Simulation summary

formula & space group & system & functional & result \\
\hline
tetragonal VH$_{2}$ (vanadium dihydride) & I4/mmm & double counting: fixed, kelvin: 600 & PBEsol+DMFT at 600 K with a fixed double counting & proportion of states on the magnetic ions at the poorer edge of the DMFT band gap, defined as 0 if the gap is absent or set by a broad band 0.0 % \\
orthorhombic Rb$_{2}$HfS$_{3}$ & Cmc2$_{1}$ & - & DFT-PBE & ρ$_{calc}$ 3.89 g cm⁻³; atomization energy per atom 4.36 eV/atom \\
hexagonal Ra$_{4}$BaS$_{5}$ & P6$_{3}$/mmc & - & r2SCAN+rVV10 & ρ$_{calc}$ 5.70 g cm⁻³; E$_{hull}$ (compound itself excluded from the hull) 21 meV per atom; atomization energy per atom 4.73 eV/atom \\
trigonal Ca$_{3}$CdSn$_{2}$ & P$\bar{3}$m1 & - & DFT-PBEsol & electron-phonon resistivity at 300 K along the direction of highest conductivity 33.78 μΩ-cm; electrical resistivity anisotropy ratio (max/min) 1.18; Ziman resistivity ρ$_{e}$-ph at T = 77 K 8.19 μΩ-cm; phonon-limited temperature coefficient of resistivity α (300 K) 0.34 % per K; Drude relaxation time at 300 K 8.0 fs; ħω_p (PBEsol) 4.03 eV \\
cubic Lu$_{3}$BC & Pm$\bar{3}$m & - & DFT-r2SCAN & magnetic moment per atom 0.0 Bohr magnetons per atom \\
tetragonal NaTlTe$_{2}$ & I4/mcm & - & HSEsol & cell volume per atom 31 Å³ per atom \\
monoclinic MnCrO$_{3}$(OH) & Pm & - & DFT-r2SCAN & elastic modulus 318 GPa \\
clinopyroxene ZnSiO3 & C2/c & - & DFT-HSE06 & calculated bandgap energy 5.5 eV \\
NaPb2IF4 & P4mm & - & HSE06+D3 & E$_{f}$ -2.2 eV/atom \\
cubic MgZrRu$_{2}$ & Fm$\bar{3}$m & - & DFT-r2SCAN & cell volume per atom 16 Å³ per atom \\
Na2SiS3 & Cc & - & r2SCAN+rVV10 & magnetic moment per atom 0.0 Bohr magnetons per atom \\
TeOBrCl3 & P1 & - & DFT-HSE06 & calculated minimum direct band gap 3.22 eV \\